We ran DFT (r2SCAN) on Sc4RuAg (space group P4/mmm) and found that its Bader volume averaged over Sc sites is 16.3 Å3, its Bader volume averaged over Ru sites is 29.2 Å3 and its Bader volume averaged over Ag sites is 28.9 Å3.

We ran r2SCAN+rVV10 on Cs2HgPo (space group Fm-3m) and found that its Bader volume averaged over Cs sites is 38.9 Å3, its Bader volume averaged over Hg sites is 43.0 Å3 and its Bader volume averaged over Po sites is 60.6 Å3.

We ran DFT (r2SCAN) on δ-TaN (space group Fm-3m) and found that its Bader volume averaged over Ta sites is 10.9 Å3 and its Bader volume averaged over N sites is 10.3 Å3.

We ran DFT (r2SCAN) on Sc2PtAg (space group P4/mmm) and found that its Bader volume averaged over Sc sites is 11.0 Å3, its Bader volume averaged over Pt sites is 27.1 Å3 and its Bader volume averaged over Ag sites is 26.0 Å3.

We ran r2SCAN+rVV10 on Cs2Sc2NpTe6 (space group C2/m) and found that its Bader volume averaged over Cs sites is 39.9 Å3, its Bader volume averaged over Sc sites is 12.0 Å3, its Bader volume averaged over Np sites is 22.0 Å3 and its Bader volume averaged over Te sites is 47.1 Å3.

We ran DFT (r2SCAN) on GdCrS3 (space group Pnma) and found that its Bader volume averaged over Gd sites is 16.0 Å3, its Bader volume averaged over Cr sites is 9.6 Å3 and its Bader volume averaged over S sites is 22.2 Å3.

We ran r2SCAN+rVV10 on GaCr2Te4 (space group Fd-3m) and found that its Bader volume averaged over Ga sites is 19.9 Å3, its Bader volume averaged over Cr sites is 12.6 Å3 and its Bader volume averaged over Te sites is 36.0 Å3.

When YZrAl2 (space group Pmmm) is calculated with DFT (r2SCAN), the Bader volume averaged over Y sites is 17.6 Å3, the Bader volume averaged over Zr sites is 18.3 Å3 and the Bader volume averaged over Al sites is 24.5 Å3.

When Ti6CCl12 (space group P1) is calculated with r2SCAN+U, the Bader volume averaged over Ti sites is 9.9 Å3, the Bader volume averaged over C sites is 15.1 Å3 and the Bader volume averaged over Cl sites is 27.3 Å3.

We ran DFT (r2SCAN) on Ba4ScRu3O12 (space group R-3m) and found that its Bader volume averaged over Ba sites is 22.2 Å3, its Bader volume averaged over Sc sites is 8.2 Å3, its Bader volume averaged over Ru sites is 10.0 Å3 and its Bader volume averaged over O sites is 12.6 Å3.

We ran DFT (r2SCAN) on CaPtGaSn (space group C2/m) and found that its Bader volume averaged over Ca sites is 13.7 Å3, its Bader volume averaged over Pt sites is 26.3 Å3, its Bader volume averaged over Ga sites is 18.7 Å3 and its Bader volume averaged over Sn sites is 24.7 Å3.

When Sc2HfNi (space group Cmcm) is calculated with DFT (r2SCAN), the Bader volume averaged over Sc sites is 13.2 Å3, the Bader volume averaged over Hf sites is 28.1 Å3 and the Bader volume averaged over Ni sites is 25.5 Å3.

We ran DFT (r2SCAN) on Ca3Cr3N5 (space group P-1) and found that its Bader volume averaged over Ca sites is 12.9 Å3, its Bader volume averaged over Cr sites is 9.8 Å3 and its Bader volume averaged over N sites is 15.6 Å3.

We ran DFT (r2SCAN) on RbPdU2S4 (space group Cmcm) and found that its Bader volume averaged over Rb sites is 25.3 Å3, its Bader volume averaged over Pd sites is 19.6 Å3, its Bader volume averaged over U sites is 20.9 Å3 and its Bader volume averaged over S sites is 27.3 Å3.

When C16H13BrFN3O2S (space group P-1) is calculated with r2SCAN+rVV10, the Bader volume averaged over C sites is 9.7 Å3, the Bader volume averaged over H sites is 6.4 Å3, the Bader volume averaged over O sites is 18.8 Å3, the Bader volume averaged over N sites is 13.4 Å3, the Bader volume averaged over S sites is 5.6 Å3 and the Bader volume averaged over Br sites is 38.1 Å3.

We ran DFT (r2SCAN) on CaLaY2Fe (space group P4/mmm) and found that its Bader volume averaged over Ca sites is 21.7 Å3, its Bader volume averaged over La sites is 34.4 Å3, its Bader volume averaged over Y sites is 33.3 Å3 and its Bader volume averaged over Fe sites is 40.6 Å3.